Calculated properties

Y2Ni3CuSi4 (yttrium nickel copper silicide) in P-4m2, no. 115 by r²SCAN -> interband ε2 (3 eV) 11, interband ε2 (5 eV) 8.9
SrPd2Al in R-3m by r²SCAN -> interband ε2 (3 eV) 6.5, interband ε2 (5 eV) 3.5
Fe4NiRh5 intermetallic in P4/mmm, no. 123 by r²SCAN -> interband ε2 (3 eV) 23, interband ε2 (5 eV) 6.3
NdAg2In in Fm-3m by r²SCAN -> interband ε2 (3 eV) 13, interband ε2 (5 eV) 7.6
Zr3C (zirconium carbide) in Immm, no. 71 by r²SCAN -> interband ε2 (0.5 eV) 37, interband ε2 (0.75 eV) 27, interband ε2 (1 eV) 28, interband ε2 (1.25 eV) 25, interband ε2 (1.5 eV) 20, interband ε2 (2 eV) 15
IrPd2In3 intermetallic in Cmmm, no. 65 by r²SCAN -> interband ε2 (3 eV) 10, interband ε2 (5 eV) 9.0
Sr2AgGa4Al3 intermetallic in P-4m2, no. 115 by r²SCAN -> interband ε2 (0.5 eV) 41, interband ε2 (0.75 eV) 24, interband ε2 (1 eV) 28, interband ε2 (1.25 eV) 19, interband ε2 (1.5 eV) 23, interband ε2 (2 eV) 19
cubic Laves phase HoRh2 by r²SCAN -> interband ε2 (3 eV) 15, interband ε2 (5 eV) 7.6
HfCu6Si2 (hafnium copper silicide) in P4/mmm, no. 123 by r²SCAN -> interband ε2 (3 eV) 14, interband ε2 (5 eV) 8.3
Pd4Cu2Au5 in C2/m by r²SCAN -> interband ε2 (0.5 eV) 39, interband ε2 (0.75 eV) 29, interband ε2 (1 eV) 29, interband ε2 (1.25 eV) 26, interband ε2 (1.5 eV) 22, interband ε2 (2 eV) 16
LaAg4Al2 in I4/mmm by r²SCAN -> interband ε2 (0.5 eV) 60, interband ε2 (0.75 eV) 32, interband ε2 (1 eV) 27, interband ε2 (1.25 eV) 24, interband ε2 (1.5 eV) 22, interband ε2 (2 eV) 22
La2CoN3 (lanthanum cobalt nitride) in Immm, no. 71 by r²SCAN -> interband ε2 (3 eV) 6.6, interband ε2 (5 eV) 9.3
LaAu3In4 intermetallic in P4/mmm, no. 123 by r²SCAN -> interband ε2 (0.5 eV) 76, interband ε2 (0.75 eV) 35, interband ε2 (1 eV) 24, interband ε2 (1.25 eV) 19, interband ε2 (1.5 eV) 19, interband ε2 (2 eV) 22
LuCu4Al8 intermetallic in I4/mmm, no. 139 by r²SCAN -> interband ε2 (3 eV) 21, interband ε2 (5 eV) 6.3
Li2Y2Ge3 (lithium yttrium germanide) in Cmcm, no. 63 by r²SCAN -> interband ε2 (0.5 eV) 39, interband ε2 (0.75 eV) 25, interband ε2 (1 eV) 18, interband ε2 (1.25 eV) 15, interband ε2 (1.5 eV) 15, interband ε2 (2 eV) 19
LaPt2Al3 intermetallic in C2/m, no. 12 by r²SCAN -> interband ε2 (3 eV) 9.9, interband ε2 (5 eV) 7.6
CaZn9Al2 in I41/amd by r²SCAN -> interband ε2 (3 eV) 14, interband ε2 (5 eV) 3.2
Sr2Pt4GaAs3 (strontium platinum gallium arsenide) in P-4m2, no. 115 by r²SCAN -> interband ε2 (3 eV) 7.3, interband ε2 (5 eV) 6.3
CoIrZnGa intermetallic in F-43m, no. 216 by r²SCAN -> interband ε2 (3 eV) 10, interband ε2 (5 eV) 6.3
PtBi2 intermetallic in P31m, no. 157 by r²SCAN+rVV10 -> interband ε2 (3 eV) 16, interband ε2 (5 eV) 6.5
Ta2NbW intermetallic in Fm-3m, no. 225 by r²SCAN -> interband ε2 (0.5 eV) 27, interband ε2 (0.75 eV) 10, interband ε2 (1 eV) 7.0, interband ε2 (1.25 eV) 8.0, interband ε2 (1.5 eV) 12, interband ε2 (2 eV) 13
MgSc5N6 (magnesium scandium nitride) in C2/m, no. 12 by r²SCAN -> interband ε2 (0.5 eV) 15, interband ε2 (0.75 eV) 22, interband ε2 (1 eV) 6.6, interband ε2 (1.25 eV) 3.7, interband ε2 (1.5 eV) 2.1, interband ε2 (2 eV) 1.5
K2CuCoF6 (potassium copper cobalt fluoride) in P4/mmm, no. 123 by r²SCAN+U -> interband ε2 (0.5 eV) 3.7, interband ε2 (0.75 eV) 1.3, interband ε2 (1 eV) 0.52, interband ε2 (1.25 eV) 0.11, interband ε2 (1.5 eV) 0.00, interband ε2 (2 eV) 0.04
NiAs-type MnSb by r²SCAN -> interband ε2 (3 eV) 10, interband ε2 (5 eV) 10